When the cyclo[CH2CH2CH2CH2CH2CH2CHCH] ring on Al-terminated CuAl2(001) (θ phase) is calculated with rev-vdW-DF2, the shortest bond from adsorbate C to surface Al is 2.02 Å and the longest C-C bond length within the adsorbate is 1.55 Å.

We ran B2GP-PLYP-D3(BJ)//ωB97X-D3(BJ) on the gas-phase electron–GeF2Cl2 collision process yielding the GeF2Cl⁺ fragment ion, a neutral Cl atom and 2 free electrons (remark: not checked against measurements) and found that its thermochemical threshold energy at 0 K is 13.29 eV.

We ran LAK with a full core hole on r2SCAN geometries on an O atom (neighbours Ga at 1.83 Å (which has 4 O), In at 2.14 Å (4 O), In at 2.17 Å (6 O); 2.18 Å from the defect) at an O vacancy (charge +2; the missing O was bonded to 1 In and 2 Ga; nearest metals Ga at 2.3 Å, Ga at 2.3 Å, Ga at 2.6 Å, Ga at 2.8 Å and In at 3.1 Å) in amorphous In-Ga oxide (In:Ga = 1:1) (remark: such values missed their lab check; a learned potential made the glass) and found that its shift of the onset of the O K-edge absorption (relative to the same atom without the defect) is -0.24 eV and its shift of the centroid of the O K-edge absorption (relative to the same atom without the defect) is -0.13 eV.

When one triplet O2 molecule in hydrogenated amorphous carbon (a-C:H) with 36% H (modelled as C96H54) (at one cell's bottleneck, in a ring of 23 C atoms, centred 1.54 Å from the nearest atom of the undisturbed glass, closest contact O to H 2.02 Å, at the transition state) is calculated with r2SCAN+rVV10 (remark: the glass is a bond-switching model; the search can miss sites where the gas takes an electron or reacts; the top is approximate, as no saddle converged), the harmonic wavenumber of the guest with the glass held still (highest mode) is 1410 cm-1, the harmonic wavenumber of the guest with the glass held still (2nd highest mode) is 320 cm-1, the harmonic wavenumber of the guest with the glass held still (3rd highest mode) is 260 cm-1, the harmonic wavenumber of the guest with the glass held still (4th highest mode) is 200 cm-1 and the harmonic wavenumber of the guest with the glass held still (5th highest mode) is 160 cm-1.

When the gas-phase dissociative electron attachment e⁻ + IrO2I → IrO2 + I⁻ is calculated with PBE0-D3(BJ)//ωB97X-D3(BJ) (remark: not checked against measurements), the thermochemical threshold energy at 0 K is -0.34 eV.

We ran HSE06 on r2SCAN geometries on an O atom (bonded to 3 In and 1 Zn; 2.95 Å from the defect) at interstitial H (charge -1; as a hydroxyl; nearest metals Zn at 2.5 Å, Ga at 2.7 Å, Ga at 2.8 Å, Zn at 2.8 Å and In at 2.9 Å) in amorphous InGaZnO4 cooled from the melt at 3 K/ps (remark: such values missed their lab check; a learned potential made the glass; metals trap two of the electrons, and in HSE06 such forms are almost never as stable as charge +1; the sign means little, as η is near 1) and found that its quadrupole coupling C_Q of ¹⁷O is -1.53 MHz.

We ran rev-vdW-DF2 with HSE06 band edges on Mn on B's site in h-BN (space group P63/mmc) (with the pure elements as reservoirs) (remark: not converged with the cell's size; not checked against measurements) and found that its formation energy with Fermi level in mid gap is 5.53 eV and its most stable charge with Fermi level in mid gap is 0.00 e.

When a free-standing (101) slab of polar orthorhombic (Pca21) ZrO2 with 8 cation layers (1 by 2 cell, polar axis c, positive face gains 3 F⁻ and negative face has as many O swapped out for F per 74 Å² cell) is calculated with r2SCAN+rVV10 (remark: not checked against measurements), the mean cation Bader charge in cation layer 1 (counted from the polarization's positive face) is 2.65 e, the mean cation Bader charge in cation layer 2 (counted from the polarization's positive face) is 2.68 e, the mean cation Bader charge in cation layer 3 (counted from the polarization's positive face) is 2.68 e, the mean cation Bader charge in cation layer 4 (counted from the polarization's positive face) is 2.68 e, the mean cation Bader charge in cation layer 5 (counted from the polarization's positive face) is 2.68 e and the mean cation Bader charge in cation layer 6 (counted from the polarization's positive face) is 2.67 e.

When wurtzite Al0.67Sc0.33N:Ge with 12.5% cation-site substitution and 4.17% of cation sites vacant for charge compensation (zero stress, one Al24Sc16Ge6N48 special quasirandom structure (SQS)) is calculated with DFT (LDA) (remark: the same calculation in r2SCAN+rVV10 missed its lab check), the electromechanical coupling kt² is 21.4 %.

When a free-standing (111) slab of polar orthorhombic (Pca21) HfO2 with 3 cation layers (clean slab with relaxed in-plane lattice vectors, areas from the initial (as-cut) cell, polar axis along [001]) is calculated with r2SCAN+rVV10 (remark: not checked against measurements; the k-mesh can miss a band edge), the ionisation energy (polarization's positive face) is 6.11 eV, the ionisation energy (polarization's negative face) is 7.50 eV, the electron affinity (polarization's positive face) is 2.16 eV, the electron affinity (polarization's negative face) is 3.55 eV and the calculated band gap (counting any surface states) is 3.95 eV.

When a surface Si atom (bonded to 3 Si, and to F of the adsorbate; level with the adsorbate-free surface's top heavy atom; one of 2 alike) beside reacted XeF2 (split into Xe (with no bond to the surface) and 2 × F (on Si)) on hydrogen-terminated silicon (110) with one hydrogen atom on each outermost silicon atom (0.80 nm⁻² coverage) is calculated with r2SCAN ΔSCF on r2SCAN+rVV10 geometries (remark: its lab check passed, but had no case like this; other products may be lower), the core-level Si 2p3/2 binding energy (from the vacuum level of the adsorbate-free surface, calibrated to one measured line) is 105.02 eV, the core-level Si 2p3/2 binding-energy shift (relative to the substrate's own line) is 1.14 eV, the initial-state part of the Si 2p3/2 shift (relative to the substrate's own line) is 0.66 eV and the final-state (screening) part of the Si 2p3/2 shift (relative to the substrate's own line) is 0.48 eV.

We ran DFT-r2SCAN on Ge-doped tetragonal ZrO2 (P42/nmc) with 6.25% of the cation sites substituted (epitaxially strained to the (001) plane of the polar phase at 0% biaxial strain, in its own lowest-energy orientation, single Zr30Ge2O64 SQS) (remark: the same calculation in r2SCAN+rVV10 missed its lab check; the tetragonal cell has distorted in this method) and found that its energy relative to the polar Pca21 film is -9.5 meV per formula unit.

We ran DFT-HSE06 on interstitial Mn in zinc-blende Si0.5Ge0.5 (space group F-43m) (ordered alloy, lowest-energy configuration for each charge state) (remark: not checked against measurements) and found that its lowest principal value of the elastic dipole (positive if it expands the crystal) (charge +1, Fermi level at the valence band top) is 4.1 eV, its middle principal value of the elastic dipole (positive if it expands the crystal) (charge +1, Fermi level at the valence band top) is 5.6 eV and its highest principal value of the elastic dipole (positive if it expands the crystal) (charge +1, Fermi level at the valence band top) is 5.6 eV.

When diffusion of interstitial Al in tantalum diboride (space group P6/mmm) is calculated with RPBE on r2SCAN geometries (remark: not checked against measurements), the migration barrier (within the (001) plane) is 3.04 eV, the upper bound on the migration barrier (in all three dimensions) is 4.24 eV, the solution energy at the highest saddle (against bulk Al) is 10.82 eV, the energy of the true interstitial above the lowest form, where it takes a host atom's site is 2.73 eV and the migration barrier as a true interstitial, never resting on a host atom's site is 1.13 eV.

When the reaction [C2H3O2]* + Zr(NMe2)4 → NMe2* + [C2H3O2]Zr(NMe2)3* (Zr(NMe2)4 = tetrakis(dimethylamido)zirconium) at a full inhibitor layer of acetic acid (bound by AcOH → C2H3O2* + ½ H2; 5.6 per nm²) on TiN(100) (clean surface) (1.78 nm² surface unit cell) is calculated with r2SCAN+rVV10 (remark: not checked against measurements), the reaction energy (from the separated reactants to the adsorbed products) is 0.32 eV.

We ran ωB97M-V/C-PCM//B3LYP-D4 on F⁻-induced In–N bond scission in the InN model cluster In(OH)F(H2O)-NHIn(OH)2(H2O) in water (3 added explicit waters, c(etchant) = 1 mol/L, via initial addition of the new group to the metal) (remark: this method missed its lab check; includes the metal's uptake of water; the metal may hold too few waters; forms with a further bridge, which can be much lower, were left out) and found that its Gibbs energy of the reactant complex relative to the separated reactants (25 °C) is -28.5 kJ/mol, its Gibbs energy of the first transition state relative to the separated reactants (In-F forms, 25 °C) is -10.3 kJ/mol, its Gibbs energy of the intermediate relative to the separated reactants (with the bond whole and a new group other than water on the metal, 25 °C) is -65.3 kJ/mol, its Gibbs energy of the second transition state relative to the separated reactants (In-N breaks, 25 °C) is 4.6 kJ/mol and its Gibbs energy of the product complex relative to the separated reactants (25 °C) is -49.6 kJ/mol.

We ran ωB97X-D3(BJ) on gaseous SnH2(NMe2)2⁻ (doublet, anion of: bis(dimethylamido)dihydridotin) (remark: the ion is at best metastable) and found that its largest H-Sn-N angle is 170 degrees and its N-Sn-N angle is 88 degrees.

We ran r2SCAN ΔSCF on r2SCAN+rVV10 geometries on a Cl atom (in Cl2HMoO2; bonded to Mo; accepting an H bond from O; one of 2 alike) of the adsorbed product of the step O-MoOCl3* + H2O → O-MoOCl2(OH)* + HCl (earlier: MoOCl4 binds at O-H and loses Cl as HCl) on SiO2(101) (α-cristobalite, single SiOH: 4.9 nm⁻²) (0.61 nm⁻² coverage) (remark: not checked against measurements; the product may have lower forms) and found that its core-level Cl 2p3/2 binding-energy shift (relative to Cl bonded to Mo in gaseous MoOCl4) is -1.39 eV, its initial-state part of the Cl 2p3/2 shift (relative to Cl bonded to Mo in gaseous MoOCl4) is -1.06 eV and its final-state (screening) part of the Cl 2p3/2 shift (relative to Cl bonded to Mo in gaseous MoOCl4) is -0.33 eV.

When an O atom (bonded to 1 In and 3 Zn; 3.38 Å from the defect) at an O vacancy (charge 0; the missing O was bonded to 3 In and 1 Zn; nearest metals In at 2.0 Å, In at 2.0 Å, In at 2.7 Å, Zn at 2.7 Å and Zn at 2.9 Å) in amorphous In-Zn oxide (In:Zn = 1:3) is calculated with DFT-r2SCAN (remark: such values missed their lab check; a learned potential made the glass; it may ionize in a larger cell; the sign means little, as η is near 1), the quadrupole coupling C_Q of ¹⁷O is -2.86 MHz and the field-gradient asymmetry η is 0.95.

We ran DFT-PBEsol on Lu-doped wurtzite AlN with Lu on 16.7% of cation sites ((0001) film, 0% biaxial strain, Al40Lu8N48 SQS cell, homogeneous polarization switching via the h-BN-like structure) (remark: not checked against measurements) and found that its switching barrier is 340.2 meV per formula unit, its energy of the reversed state relative to the start, with the dopants left in place is 2.5 meV per formula unit and its spontaneous polarization (half the charge switched along c) is 120.9 μC/cm².

We ran ωB97M-V/SMD//B3LYP-D4 on the third TS of HF2⁻-induced Si–N bond scission in aqueous SiF3-NHSi(OH)3 (a molecular model of silicon nitride) (3 further explicit waters, etchant at 1 mol/L, associative path; at this point: Si-O forms) and found that its Si-N Wiberg bond order (bond to the leaving group) is 0.48, its intrinsic atomic orbital charge on the central Si is 2.05 e, its intrinsic atomic orbital charge on the leaving N is -0.98 e and its Si-O Wiberg bond order (forming bond) is 0.04.

We ran r2SCAN+rVV10 on the band of the Si-H stretch of SiH bonded to Ge and two Si (one mode per cell) at the reacting site after the step SiH4(g) → SiH3* + H* (at the two atoms of one dimer (bare Si and bare Si)) on clean Si0.75Ge0.25(001)-2×1 (2.4 nm² cell) (remark: the product may have lower forms) and found that its harmonic wavenumber is 2156 cm-1, its anharmonic wavenumber (Morse estimate) is 2076 cm-1 and its harmonic wavenumber with D in place of H is 1551 cm-1.

We ran r2SCAN + Boltzmann transport with electron-phonon scattering on AlB2-type titanium diboride (remark: this method missed its lab check on Hall coefficients for a constant mean free path) and found that its ordinary weak-field Hall coefficient at 295 K (negative if electron-like) (field along a) is -30.6 ×10⁻¹⁰ m³/C, its ordinary weak-field Hall coefficient at 295 K (negative if electron-like) (field along c) is -20.0 ×10⁻¹⁰ m³/C, its ordinary weak-field Hall coefficient at 295 K (negative if electron-like) (averaged over directions) is -27.0 ×10⁻¹⁰ m³/C and its phonon-limited Hall mobility at 295 K (from the means over directions) is 410 cm²/(V s).

When the Ti_Sc defect 4.9 Å beneath the Al/Sc-terminated (111) surface of Al3Sc is calculated with rev-vdW-DF2, the height of Ti above the clean surface's top atoms is -4.94 Å, the displacement of Ti from the lattice site is 0.02 Å, the distance from Ti to the nearest Al is 2.86 Å, the Bader charge of Ti is 0.84 e and the largest displacement of a host atom is 0.07 Å.